Task: estimate the transition-state theory on optB88-vdW//r2SCAN+rVV10 result for H2 adsorbed on a full inhibitor layer of (dimethylamino)trimethylsilane (bound by SiMe3(NMe2) + H* → SiC3H9* + C2H7N; 2.5 per nm²) on amorphous HfO$_2$ surface with an OH density of 6.7 nm⁻² (1.19 nm² supercell) (remark: r2SCAN+rVV10 missed its lab check on layers' densities and losses; one patch of a glass that a learned potential made).
Answer: Arrhenius E$_a$ for molecular desorption at 250 °C 0.07 eV, log10[k$_{des}$,mol (s⁻¹)] at 150 °C 12.5, log10[k$_{des}$,mol (s⁻¹)] at 250 °C 12.6, log10[k$_{des}$,mol (s⁻¹)] at 350 °C 12.7 and log10[k$_{des}$,mol (s⁻¹)] at 450 °C 12.8

Task: estimate the ωB97M-V/SMD//B3LYP-D4 with 12 explicit outer waters result for the reaction [Fe(H$_2$O)$_6$]²⁺ + CH$_2$N$_5$⁻ ⇌ [Fe(CH$_2$N$_5$)(H$_2$O)$_5$]⁺ + H$_2$O in aqueous solution (ligand, in any protonation state: 5-aminotetrazolate) (remark: this method missed its lab check; the method's mean absolute error on like measurements is 1.8 log units).
Answer: log K for binding at 25 °C 3.7 and standard molar Gibbs energy of reaction at 25 °C -21.0 kJ mol⁻¹

Task: estimate the LDA result for wurtzite AlN with Lu on 16.7% of the cation sites (stress-free, one quasi-random Al40Lu8N48 cell, single domain) (remark: not checked against measurements).
Answer: elastic stiffness C$_{11}$ 329 GPa, elastic stiffness C$_{12}$ 146 GPa, elastic stiffness C$_{13}$ 128 GPa, elastic stiffness C$_{33}$ 277 GPa and elastic stiffness C$_{44}$ 99 GPa

Q: What does B2GP-PLYP-D3(BJ)//ωB97X-D3(BJ) give for the gas-phase dissociative ionization e⁻ + Hf(NMe2)2(OH)2 → Hf(NMe2)(OH)2 + NMe2⁺ + 2 e⁻ (remark: not checked against measurements; a ground state's spin is unsure; the ion is taken intact, though it has a lower isomer)?
A: The 0 K thermochemical limit for the reaction is 12.84 eV.

Task: estimate the PBEsol (partly with r2SCAN force constants) + T-matrix and Boltzmann transport result for a substitutional Pt atom in diamond (C) (q = -1, 2S = 3, no scattering by free electrons or holes) (remark: the same calculation in r2SCAN missed its lab check on dopants that give free carriers; leaves out scattering by the defect's spin or reorientation; from a small supercell, whose images affect the defect strongly).
Answer: phononic thermal conductivity at room temperature with 1 × 10¹⁷ defects per cubic centimeter 2280 W m-1 K-1, 300 K lattice thermal conductivity at a defect density of 1E18 cm-3 2120 W m-1 K-1, 300 K lattice thermal conductivity at a defect density of 1E19 cm-3 1430 W m-1 K-1 and phononic thermal conductivity at room temperature with 1 × 10²⁰ defects per cubic centimeter 444 W m-1 K-1

Task: estimate the LDA result for o-ZrO$_2$ (Pca2₁, polar) ((111) film under +3% biaxial strain, lowest of the unconstrained polarization-reversal paths found, 32 f.u. reversed) (remark: not checked against measurements).
Answer: transition-state energy for polarization switching, relative to the initial polar state 9.4 meV per formula unit

Task: estimate the HSE06 result for interstitial H near the SiO$_2$/Si(110) interface (5.2 Å into the amorphous SiO2 from interface 2, bonded to 1 O at charge +1, bonded to 1 Si at charge -1, Fermi level at the VBM of Si, against H2 molecules) (remark: one site in one model; not checked against measurements).
Answer: defect formation energy in charge state +1 0.74 eV and defect formation energy in charge state -1 3.04 eV

Task: estimate the ωB97M-V/SMD//B3LYP-D4 result for Si-N bond breaking by 2 HF (aqueous, Si3N4 cluster model Si(NHSiH$_3$)$_2$(OH)-NHSiH$_3$) (3 additional explicit water molecules, 1 M preassociated etchant, alternative associative pathway, not the lowest path found) (remark: this method missed its lab check; the vibrations don't confirm a saddle; ωB97M-V's Si-N barriers are far below those from measured etch rates).
Answer: largest free energy barrier at 25 °C measured from the reactants or any preceding minimum 45.0 kJ mol⁻¹

Task: estimate the optB88-vdW//rev-vdW-DF2 result for the surface reaction SiHCH$_3$_ads → CH$_3$_ads + SiH_ads on CoSi$_2$(111), Si termination (remark: the same calculation in rev-vdW-DF2 missed its lab check).
Answer: forward barrier E$_a$,fwd, referenced to the adsorbed reactant 1.38 eV

Q: What does HSE06 on r2SCAN geometries give for a Zn atom (bonded to 4 O at 1.90 to 2.07 Å) in a-InGaZnO$_4$ obtained at a quenching rate of 270 K ps⁻¹ (melt-quench model no. 1, without defects) (remark: such values missed their lab check; a learned potential made the glass)?
A: The ⁶⁷Zn quadrupolar coupling constant C_Q is -25.8 MHz.

Q: What does LC-ωPBE-D3(BJ)/SMD//B3LYP-D4 give for the aqueous cleavage of the Sb-O bond of Sb(OH)2-OSb(OH)2 (a cluster model of the native oxide of a III-V compound of Sb) by acid hydrolysis with H3O⁺ (explicit solvation by 3 further H2O, 1 mol dm⁻³ etchant, by an associative mechanism) (remark: this method missed its lab check; no saddle was found, so a constrained structure stands in for it; in ωB97M-V/SMD it lies below a neighboring minimum, so is no barrier from that side; probably too high, as the hydronium must stay beside the bond)?
A: The ΔG$_{TS4}$ relative to the sum of the isolated reactants (Sb-O scission, T = 25 °C) is 23.4 kJ mol⁻¹.

Task: estimate the DLPNO-CCSD(T)/CBS//B3LYP-D4 plus ωB97M-V/SMD solvation result for the aqueous cleavage of the Si-Si bond of SiH2-SiH2 in the ring SiH2(SiH2)3 (a cluster model of amorphous silicon) by water (extra explicit H2O: 3, medium: pure water, mechanism: direct with no adduct) (remark: this method missed its lab check).
Answer: largest free energy barrier at 25 °C measured from the reactants or any preceding minimum 103.4 kJ mol⁻¹ and log₁₀(k$_{TST}$/s⁻¹) per bond (pure H₂O, 25 °C) -5.3